DFT results

Formula	Symmetry	Theory	Result
Sr<sub>2</sub>SiSe<sub>3</sub>S	P2<sub>1</sub>	at 0 K, r²SCAN+rVV10	largest component of the clamped Pockels tensor 5.13 pm/V; clamped Pockels figure of merit n³r maximised over direction 57.6 pm/V; largest clamped electro-optic figure of merit n³r/ε with ε along the field 2.06 pm/V
sodium tetrathiovanadate	P-42<sub>1</sub>c	at 0 K, r²SCAN+rVV10	largest component of the clamped Pockels tensor 6.63 pm/V; maximum clamped electro-optic figure of merit n³r 82.2 pm/V; maximum clamped electro-optic figure of merit n³r/ε (ε along the field) 7.99 pm/V
sphene (calcium titanium silicate)	C2/c	at 0 K, the Pockels tensor	largest component of the clamped Pockels tensor 0.00 pm/V; largest clamped electro-optic figure of merit n³r/ε with ε along the field 0.00 pm/V; clamped Pockels figure of merit n³r maximised over direction 0.0 pm/V
KNa<sub>2</sub>Nb<sub>2</sub>O<sub>2</sub>(PO<sub>4</sub>)<sub>3</sub>	C2/c	at 0 K, the Pockels tensor	largest component of the clamped Pockels tensor 0.00 pm/V; largest clamped electro-optic figure of merit n³r/ε with ε along the field 0.00 pm/V; clamped Pockels figure of merit n³r maximised over direction 0.0 pm/V
CaVO<sub>2</sub>F<sub>3</sub>	Cc	at 0 K, r²SCAN	largest component of the clamped Pockels tensor 10.92 pm/V; maximum clamped electro-optic figure of merit n³r 60.8 pm/V; maximum clamped electro-optic figure of merit n³r/ε (ε along the field) 8.31 pm/V
Zn<sub>2</sub>PI	I-42d	at 0 K, r²SCAN	largest component of the clamped Pockels tensor 8.81 pm/V; maximum clamped electro-optic figure of merit n³r 145.8 pm/V; largest clamped electro-optic figure of merit n³r/ε with ε along the field 12.19 pm/V
SrBe<sub>3</sub>O<sub>4</sub>	P-62c	at 0 K, r²SCAN	largest component of the clamped Pockels tensor 0.25 pm/V; clamped Pockels figure of merit n³r maximised over direction 1.3 pm/V; largest clamped electro-optic figure of merit n³r/ε with ε along the field 0.16 pm/V
LiP2SbSe6	P2_1/c	at 0 K, the Pockels tensor	largest component of the clamped Pockels tensor 0.00 pm/V; largest clamped electro-optic figure of merit n³r/ε with ε along the field 0.00 pm/V; clamped Pockels figure of merit n³r maximised over direction 0.0 pm/V
AsBr3Zn3	Pm	at 0 K, r²SCAN+rVV10	largest component of the clamped Pockels tensor 5.06 pm/V; clamped Pockels figure of merit n³r maximised over direction 52.4 pm/V; largest clamped electro-optic figure of merit n³r/ε with ε along the field 7.01 pm/V
H1 K3 O1 S4 W1	Pmn21	at 0 K, r²SCAN+rVV10	largest component of the clamped Pockels tensor 1.75 pm/V; clamped Pockels figure of merit n³r maximised over direction 11.5 pm/V; largest clamped electro-optic figure of merit n³r/ε with ε along the field 1.98 pm/V
AuSbI<sub>2</sub>Br<sub>2</sub>	C2	at 0 K, r²SCAN	largest component of the clamped Pockels tensor 28.13 pm/V; maximum clamped electro-optic figure of merit n³r 215.1 pm/V; maximum clamped electro-optic figure of merit n³r/ε (ε along the field) 28.98 pm/V
Th<sub>2</sub>GeWN<sub>6</sub>	R3	at 0 K, r²SCAN	largest component of the clamped Pockels tensor 20.82 pm/V; clamped Pockels figure of merit n³r maximised over direction 716.5 pm/V; largest clamped electro-optic figure of merit n³r/ε with ε along the field 7.31 pm/V